r2SCAN with semicore states gives an O atom (bonded to 3 Ga at 1.86 to 1.90 Å) in amorphous ternary oxide containing indium and gallium in a mole ratio of 1 to 5 (defect-free, melt-quenched sample 6) (remark: such values missed their lab check; a learned potential made the glass) an electric quadrupole coupling constant C_Q of the O-17 nucleus of 5.07 MHz.
PBE0-D3(BJ)/SMD//B3LYP-D4 gives the aqueous-phase oxidation of In(OH)₂(H₂O)-AsH₂ (a model cluster for InAs) with H₂O₂ at the In-As bond (6 extra explicit H2O, [etchant] = 1 M, multistep oxidation pathway) (remark: this method missed its lab check; includes the metal's uptake of water; the metal may hold too few waters) a G_rel of the reactant complex (RC) at 25 °C, with the infinitely separated reactants set to zero of -28.9 kJ mol⁻¹, a G(TS1) − ΣG(isolated reactants) at 25 °C (In–O bond formation and 2 H transfers) of 12.7 kJ mol⁻¹, a ΔG(separated reactants → intermediate) at 25 °C, with the bond still intact and a new ligand other than water on the metal of -16.3 kJ mol⁻¹, a TS2 free energy at 25 °C referenced to infinitely separated reactants (As-O bond making, In-As and O-O bond breaking, H transfer) of 86.0 kJ mol⁻¹ and a product-complex free energy at 25 °C, referenced to the free reactants of -270.5 kJ mol⁻¹.
DFT (PBEsol) predicts that the band of the Al-O stretch of OH bonded to two Al (3 modes per cell) at the reacting site after the step O-SiMe3* + Al2Me6 → O-Al2Me5* + SiMe4 (earlier: SiMe3(NMe2) binds at O-H and loses NMe2 as HNMe2) on hydroxylated α-Al2O3(0001), with 15.3 bridging OH per nm² (1.4 nm² cell) (remark: the product may have lower forms) has a d_avg of the bonds involved in the stretching mode of 1.827 Å.
harmonic transition-state theory on RPBE//rev-vdW-DF2 predicts that Si₂Cl₆* → SiCl₂SiCl₃* + Cl* over Si-terminated CoSi₂(111) in the presence of 1.8 PF₃ per nm² (periodic surface cell of 1.12 square nanometres) (remark: may be too fast, as any rise to the separated fragments isn't counted) has a decadic logarithm of the reactive sticking coefficient at 300 °C in the absence of blocking by the layer of -20.4.